Formula & Symmetry & System & Method & Remark & Minimum stable charge q_min [e] \\
\hline
BiSbTe3 & P2/m & Re on Bi's site, an ordered alloy & r²SCAN+rVV10 with HSE06 band edges & a charge may not be stable; this method missed its lab check & -1 \\
tetragonal ordered In₀.₅Al₀.₅P & No. 115 & substitutional sodium impurity at the aluminum site & DD-RSH-CAM & a further charge may be stable & -2 \\
tetragonal ordered Ga₀.₅Al₀.₅Sb & No. 115 & substitutional tungsten impurity at the aluminum site, chemically ordered alloy & r²SCAN+rVV10 with HSE06 band edges & a charge may not be stable & -1 \\
indium monoantimonide-I & - & substitutional silver impurity at the indium site & r²SCAN+rVV10 with HSE06 band edges & a further charge may be stable; a charge may not be stable; this method missed its lab check & -2 \\
triclinic ordered GeSe₀.₂₅S₀.₇₅ & No. 2 & substitutional silicon impurity at the sulfur site, ordered compound, not a random alloy, Wyckoff site 2i, 3 × Ge at d_avg = 2.44 Å & HSE06 & a further charge may be stable & -2 \\
rutile titanium(IV) oxide & No. 136 & substitutional rhenium impurity at the titanium site & r²SCAN with HSE06 band edges & a charge may not be stable; a further charge may be stable & -3 \\
luzonite Ga3AlAs4 & P-43m & Re on Ga's site, an ordered alloy & HSE06 & a charge may not be stable & -1 \\
orthorhombic Si₂CN₄ (silicon carbodiimide nitride) & No. 41 & interstitial chromium atom & DD-RSH-CAM & a lower state may be missing; a further charge may be stable; the carriers may be the host's own; a charge may not be stable; this method missed its lab check & -4 \\